Calculated properties

TiGeO4 in Cmmm, (0 1 0) face, 16.1 Å thick film
functional: rigid-ion Morse (force field)
surface formation energy: 1.74 J/m2

MoN (molybdenum mononitride) in P63/mmc, (11-20) face, 5.7 Å thick film
functional: GGA-PBEsol
remark: doubtful: it includes the strain energy of another functional's geometry
surface formation energy: 2.71 J/m2

L12 PdCu3, (1 1 1) face, 8.6 Å thick film
functional: WC
remark: doubtful: it includes the strain energy of another functional's geometry
surface formation energy: 1.58 J/m2

CuBS2 in I-42d, (1 1 0) face, 3.6 Å thick film
functional: LDA
remark: doubtful: it includes the strain energy of another functional's geometry
surface formation energy: 0.62 J/m2

rocksalt barium telluride, (1 1 0) face, 5.0 Å thick film
functional: PET-MAD-S 1.6 (machine-learned potential)
surface formation energy: 0.49 J/m2

Li2MgAg4Zn in R-3m, (10-10) face, 6.6 Å thick film
functional: PET-OMAD-S (machine-learned potential)
surface formation energy: 1.00 J/m2

Hg2ZnTe3 in Imm2, (0 1 0) face, 13.8 Å thick film
functional: PET-OMat-S (machine-learned potential)
surface formation energy: 0.11 J/m2

NbRu2Al in Fm-3m, (1 1 0) face, 8.6 Å thick film
functional: SevenNet-l3i5 (machine-learned potential)
surface formation energy: 2.25 J/m2

B20 cobalt monogermanide in P213, (0 0 1) face, 4.6 Å thick film
functional: GGA-PBE
remark: doubtful: it includes the strain energy of another functional's geometry
surface formation energy: 1.33 J/m2

ZrMoCN in P3m1, (11-20) surface, 9.0 Å film
functional: PET-OMat-S (machine-learned potential)
surface formation energy: 2.22 J/m2

Zr2CN in P4/mmm, (1 1 0) face, 9.2 Å thick film
functional: r²SCAN
surface formation energy: 1.56 J/m2

Cd2ZnS2Se in P3m1, (11-20) face, 8.3 Å thick film
functional: r²SCAN
remark: doubtful: it includes the strain energy of another functional's geometry
surface formation energy: 0.42 J/m2

rutile SnO2 in P42/mnm, (001) surface, 6.4 Å film
functional: SCAN
remark: doubtful: it includes the strain energy of another functional's geometry
surface formation energy: 2.04 J/m2

Al2NP in R-3m, (11-20) face, 7.8 Å thick film
functional: SevenNet-0 (machine-learned potential)
surface formation energy: 0.54 J/m2

corundum-type In2O3 in R-3c, (0001) surface, 4.9 Å film
functional: revPBE
surface formation energy: 1.01 J/m2

WMoGe2Si2 in C2/m, (1 0 0) face, 12.0 Å thick film
functional: optB86b-vdW
remark: doubtful: it includes the strain energy of another functional's geometry
surface formation energy: 2.13 J/m2